Crystal  Symmetry  Theory  Result
CaFeSi4O10  P4/ncc  r²SCAN+U  average volume of calcium atoms by Bader partitioning 12.1 Å^3; average volume of iron atoms by Bader partitioning 14.7 Å^3; average volume of silicon atoms by Bader partitioning 2.7 Å^3; average volume of oxygen atoms by Bader partitioning 16.9 Å^3
ReCs₂BrCl₅  I4mm, tetragonal  r²SCAN+rVV10  average volume of cesium atoms by Bader partitioning 35.3 Å^3; average volume of rhenium atoms by Bader partitioning 13.6 Å^3; average volume of bromine atoms by Bader partitioning 34.0 Å^3; average volume of chlorine atoms by Bader partitioning 30.1 Å^3
Ni8As2P  Immm  r²SCAN  average volume of nickel atoms by Bader partitioning 10.6 Å^3; average volume of arsenic atoms by Bader partitioning 14.3 Å^3; average volume of phosphorus atoms by Bader partitioning 12.6 Å^3
B2 OsZr  -  r²SCAN  average volume of zirconium atoms by Bader partitioning 12.2 Å^3; average volume of osmium atoms by Bader partitioning 22.8 Å^3